r2SCAN meta-GGA run on ZnV2O6 in I4/mmm finished: magnetic moment = 0.00 μ_B/atom
r2SCAN meta-GGA run on CsAu3Te2 in P-3m1 finished: magnetic moment = 0.00 μ_B/atom
r²SCAN+U run on rhombohedral Fe3Sb4O6F6 in R3m finished: magnetic moment = 0.00 μ_B/atom
r²SCAN+U run on triclinic Li3Mn2(PO4)3 in P-1 finished: magnetic moment = 0.00 μ_B/atom
r2SCAN meta-GGA run on orthorhombic BaHf2VN5 in Immm finished: magnetic moment = 0.00 μ_B/atom
r2SCAN meta-GGA run on orthorhombic K4CuFeS4 in I222 finished: magnetic moment = 0.00 μ_B/atom
DFT (PBE) run on cubic palladium(II) fluoride (PdF2) in Fd-3m finished: magnetic moment = 0.00 μ_B/atom
r²SCAN+U run on LiCr3O8 in C2/m finished: magnetic moment = 0.00 μ_B/atom
r²SCAN+rVV10 run on cubic BaSrAgSb in F-43m finished: magnetic moment = 0.00 μ_B/atom
r²SCAN+rVV10 run on monoclinic Cs2BeCrCl6 in P2_1/m finished: magnetic moment = 0.00 μ_B/atom
r2SCAN meta-GGA run on orthorhombic CsTlBaTe3 in Cmcm finished: magnetic moment = 0.00 μ_B/atom
DFT (PBE) run on monoclinic Cs5Ag2F8 in C2/m finished: magnetic moment = 0.07 μ_B/atom
r²SCAN+rVV10 run on monoclinic Rb3SbSe2F4 in C2 finished: magnetic moment = 0.00 μ_B/atom
DFT (PBE) run on orthorhombic ErPdGa in Pnma (remark: 4f moments left out) finished: magnetic moment = 0.00 μ_B/atom
r²SCAN+U run on Cs2MoTcCl9 in R3m finished: magnetic moment = 0.00 μ_B/atom
r²SCAN+rVV10 run on cubic Cs2NiCl6 in Fm-3m finished: magnetic moment = 0.00 μ_B/atom
r2SCAN meta-GGA run on trigonal NaCaPuF6 in P3 (remark: the magnetic order is undecided) finished: magnetic moment = 0.00 μ_B/atom
r2SCAN meta-GGA run on Na3NiO4 in Pmn21 finished: magnetic moment = 0.62 μ_B/atom
r²SCAN+rVV10 run on Na3ScBr6 in P21/c finished: magnetic moment = 0.00 μ_B/atom
r2SCAN meta-GGA run on orthorhombic Nb4MnB5 in Cmcm (remark: the magnetic order is undecided) finished: magnetic moment = 0.24 μ_B/atom
r2SCAN meta-GGA run on monoclinic HgAuSCl in P2_1/m finished: magnetic moment = 0.00 μ_B/atom
r²SCAN+rVV10 run on hexagonal Ra4BaS5 in P6_3/mmc finished: magnetic moment = 0.00 μ_B/atom
r²SCAN+rVV10 run on orthorhombic Mg3PN in Imma finished: magnetic moment = 0.00 μ_B/atom
DFT (PBE) run on orthorhombic cesium metaphosphate (CsPO3) in Pnma finished: magnetic moment = 0.00 μ_B/atom